Computed values

Mn replacing Ti at the (131) twin boundary in C54-phase TiSi2, one solute atom per 0.73 nm², substituted for Ti lying 1.3 Å from the boundary plane, a and c taken as the shortest and longest axes
functional: DFT (r2SCAN)
remark: not checked against measurements
segregation energy E_seg (zero: solute substituting in bulk TiSi2, negative: bound): 0.01 eV